Computed values

- Ni1 P2 Ta5 (Ima2): r²SCAN density ρ 14.05 g/cc, formation energy with respect to competing phases 33 meV atom⁻¹, atomisation energy per atom 7.09 eV/atom, total DOS at the Fermi energy 0.46 per eV per atom
- Ga1 Mg2 Y1 (Cmcm): r²SCAN density ρ 3.54 g/cc, formation energy with respect to competing phases 116 meV atom⁻¹, atomisation energy per atom 2.91 eV/atom, total DOS at the Fermi energy 0.55 per eV per atom
- Mg5(OH)10·18H2O (P1): r²SCAN+rVV10 density ρ 1.70 g/cc, formation energy with respect to competing phases 33 meV atom⁻¹, atomisation energy per atom 3.79 eV/atom
- Li1 Na2 Ni3 O6 (P-1): r²SCAN+U density ρ 4.78 g/cc, formation energy with respect to competing phases 19 meV atom⁻¹
- As1 Ba1 H1 Zn1 (P4/nmm): r²SCAN density ρ 5.43 g/cc, formation energy with respect to competing phases 81 meV atom⁻¹, atomisation energy per atom 2.97 eV/atom
- Co2 N4 Sc1 Ta1 (P-3m1): r²SCAN+rVV10 density ρ 7.63 g/cc, formation energy with respect to competing phases 112 meV atom⁻¹, atomisation energy per atom 6.11 eV/atom, total DOS at the Fermi energy 0.24 per eV per atom
- Bi1 La1 O6 Ra2 (R-3): r²SCAN density ρ 8.45 g/cc, formation energy with respect to competing phases -100 meV atom⁻¹, atomisation energy per atom 5.17 eV/atom
- In2 K1 Pt1 (Cmcm): r²SCAN density ρ 7.25 g/cc, formation energy with respect to competing phases 1 meV atom⁻¹, atomisation energy per atom 3.29 eV/atom, total DOS at the Fermi energy 0.43 per eV per atom
- As2 Au6 Ba1 (P4/mmm): r²SCAN density ρ 12.92 g/cc, formation energy with respect to competing phases 65 meV atom⁻¹, atomisation energy per atom 3.46 eV/atom, total DOS at the Fermi energy 0.31 per eV per atom
- diarsenic trioxide (Pc): r²SCAN+D4 density ρ 4.59 g/cc, formation energy with respect to competing phases 312 meV atom⁻¹, total DOS at the Fermi energy 0.11 per eV per atom [lab value: As2O3 (phase not stated): density = 3860 kg/m³ (293 K)]
- Co2 O6 Te1 (P2<sub>1</sub>2<sub>1</sub>2), no spin: r²SCAN+U density ρ 6.60 g/cc
- C5 Lu4 Ni2 (Pmm2): r²SCAN density ρ 10.13 g/cc, formation energy with respect to competing phases -22 meV atom⁻¹, atomisation energy per atom 6.39 eV/atom, total DOS at the Fermi energy 0.20 per eV per atom
- MgAu2O4 (I41/a): r²SCAN+rVV10 density ρ 7.29 g/cc, atomisation energy per atom 3.75 eV/atom
- Mg6 S9 Y2 (P-31m): GGA-PBE density ρ 2.97 g/cc, formation energy with respect to competing phases 21 meV atom⁻¹, atomisation energy per atom 4.26 eV/atom
- Ca2FeO4 (Pbca): r²SCAN+U density ρ 3.96 g/cc, formation energy with respect to competing phases -1 meV atom⁻¹
- CaCd(CO3)2 (R32): r²SCAN density ρ 3.75 g/cc, formation energy with respect to competing phases 26 meV atom⁻¹, atomisation energy per atom 5.49 eV/atom
- Au3 Cl6 Sc1 (R-3c): r²SCAN+rVV10 density ρ 5.95 g/cc, formation energy with respect to competing phases 58 meV atom⁻¹, atomisation energy per atom 3.49 eV/atom
- B8 La1 (R-3m): GGA-PBE density ρ 4.90 g/cc, formation energy with respect to competing phases 355 meV atom⁻¹, atomisation energy per atom 6.11 eV/atom, total DOS at the Fermi energy 0.17 per eV per atom
- Hf3As2 (Pnma): r²SCAN density ρ 11.75 g/cc, atomisation energy per atom 5.99 eV/atom, total DOS at the Fermi energy 0.404 per eV per atom
- Pt1 Sn1 Te1 (Pca2<sub>1</sub>): r²SCAN density ρ 10.45 g/cc, formation energy with respect to competing phases -94 meV atom⁻¹
- As3 Mg4 Na1 (R-3m): GGA-PBE density ρ 3.02 g/cc, formation energy with respect to competing phases 17 meV atom⁻¹, atomisation energy per atom 2.62 eV/atom
- F6 Hf1 Hg1 (P-6): r²SCAN density ρ 7.88 g/cc, atomisation energy per atom 4.63 eV/atom
- Ca2 Ga2 O5 (Ima2): r²SCAN density ρ 4.58 g/cc, formation energy with respect to competing phases 9 meV atom⁻¹, atomisation energy per atom 5.30 eV/atom
- B2 Hf2 Li5 (P-6m2): GGA-PBE density ρ 4.35 g/cc, formation energy with respect to competing phases 72 meV atom⁻¹, atomisation energy per atom 3.97 eV/atom, total DOS at the Fermi energy 0.56 per eV per atom